Computed values

ZnMg₂SSe₂ (Cmc2₁, #36) by HISS+SOC => computed bandgap energy 3.89 eV
Pt3Sb2 (Ibam), (010) surface, 11.0 Å film by DFT-PBEsol => computed bandgap energy 0.00 eV
SnCdCl₆ (R3̄, #148) by MACE-MPA-0 (machine-learned potential) => arithmetic mean of the Voigt and Reuss shear moduli 11.07 GPa, Young's modulus (Voigt–Reuss–Hill average) 26.98 GPa, single-crystal elastic constant C11 26.60 GPa, single-crystal elastic constant C12 4.26 GPa, single-crystal elastic constant C13 13.13 GPa, single-crystal elastic constant C33 36.39 GPa
Sn₂Ir₂Mg, (101̄0)-cut slab, ≈12-Å-thick layer with the outermost Ir substituted by Pt, indices in the ordered crystal's lattice basis by DFT-PBEsol => work function φ 4.68 eV
Al₂Zr₃O (P4₁32, #213), S_O, 1/4 substitution by DFT-PBEsol => density of states N(E) averaged over approximately E_F ± 0.4 eV 0.503 states/eV per atom
AlIn₄P₄Sb (Cm, #8), (112̄0) facet, 4.2 Å thick film by DFT-PBEsol => surface energy per unit area 0.48 J/m^2
In₅Rh₂Ba (Immm, #71), (010) facet, 19.5 Å thick film by v2-sregTM => work function φ 3.68 eV
Nb₂BaLi₂O₇ (I4/mmm, #139), Li_Nb[0], periodic cell with 24 atoms by WC (remark: doubtful) => total spin magnetic moment of the cell 4 μB, largest local spin magnetic moment μ_spin 1.004 μB
FeC₆Sn₂N₆ (P3̄, #147), isolated sheet, 1 layer thick by r²SCAN+D3(BJ) => mean nearest-neighbour distance 1.343 Å, thickness between the outermost atoms 5.981 Å, a 7.326 Å
TiHfSi₂O₈ (Immm, #71), Vac_O[0] (next to 1 Hf, 1 Si and 1 Ti), periodic cell with 48 atoms by DFT-PBEsol (remark: doubtful) => total spin magnetic moment of the cell 0.222 μB, largest local spin magnetic moment μ_spin 0.241 μB
CaSc2Zn9 (C2/m), neutral Zn vacancy (site 1 of 4), 36-atom cell, from the pure elements by r²SCAN+D3(BJ)-ATM => defect formation energy 1.92 eV
SnSi₄C (Imm2, #44) by DFT-PBEsol => formation energy from the elements 0.35 eV/atom